With OFR2, we obtain for a V_Mn× center in Ag2MnGeS4 (I-4, tetragonal) (32-atom supercell) a calculated widest band gap in the vicinity of the Fermi level of 1.145 eV and a calculated HOMO-LUMO energy gap ΔE_HL of 0.000 eV.

Calculations on CaCu2As2(11-20) (P-3m1, trigonal) (6.0 Å thick layer) with HSE yield a density of states N(E) averaged over approximately E_F ± 0.2 eV of 0.470 states/eV per atom.

With GGA-PBEsol, we obtain for a Ga_i× center in La3GaO (P4/mmm, tetragonal) (25-atom supercell, referenced to the pure elements) an E_f of 0.69 eV.

With GGA-PBEsol, we obtain for a Br_O center in Zr3O (P6322, hexagonal) (1-in-6 replacement) a substitutional energy of 5.64 eV.

With MVS, we obtain for Au3Sb2(010) (Pbam, orthorhombic) (16.8 Å thick layer) a WF of 4.66 eV.

With HSE, we obtain for Zn substituting for Pd in ErPdCu4 (F-43m) (1 in 4) (remark: doubtful: the cells may be in different spin or electronic states, so their differences needn't come from the stated change) a density of states N(E) averaged over approximately E_F ± 0.4 eV of 0.372 states/eV per atom, a spin polarization P close to the Fermi level of 0.74 %, a total spin magnetic moment of the cell of 12.5 Bohr magnetons and a maximum atom-resolved spin moment of 3.040 Bohr magnetons.

Calculations on a Br_B center in α-MoB2 (P6/mmm, hexagonal) (1-in-16 replacement) with HSE12s yield a density of states N(E) averaged over approximately E_F ± 0.4 eV of 0.314 states/eV per atom.

With GGA-PBEsol, we obtain for the (311) surface of Cr (Im-3m) (3.8 Å film) (remark: doubtful) a total magnetic moment per atom of 0.45 Bohr magnetons per atom.

With GGA-PBEsol, we obtain for BaMoF6(11-20) (R-3m, rhombohedral) (3.7 Å thick layer) a maximum atom-resolved spin moment of 1.204 Bohr magnetons.

Calculations on the (100) surface of Au5Ag4 (I4/mmm) (4.3 Å film) with HSE yield a WF of 4.78 eV.

With DFT-LDA, we obtain for MnCo2Al3 (P4/mmm) a density of states N(E) averaged over approximately E_F ± 0.2 eV of 0.530 states/eV per atom, a spin polarization P close to the Fermi level of -21.27 % and a maximum atom-resolved spin moment of 1.948 Bohr magnetons.

Calculations on the (0001) surface of CaAu3Zn3 (P63/m) (4.2 Å film) with r²SCAN yield a surface energy σ of 0.87 J/m^2.

Calculations on Fe5Al4Si(110) (P4/mmm, tetragonal) (4.0 Å thick layer) with GGA-PBEsol (remark: doubtful) yield a density of states N(E) averaged over approximately E_F ± 0.2 eV of 0.983 states/eV per atom.

Calculations on TiPdCuIn(110) (F-43m, cubic) (6.7 Å thick layer) with GGA-PBEsol yield a calculated band gap of 0.00 eV.

Calculations on ScAgAs2(100) (P4/nmm, tetragonal) (9.6 Å thick layer) with HSE (remark: doubtful: it includes the strain energy of another functional's geometry) yield a surface energy σ of 1.07 J/m^2.

Calculations on La4Y4Sc(001) (I4/mmm, tetragonal) (7.6 Å thick layer) with r²SCAN yield a mean NN distance of 3.462 Å, a geometric slab thickness excluding atomic radii of 4.870 Å and a separation of the closest pair of atoms of 3.349 Å.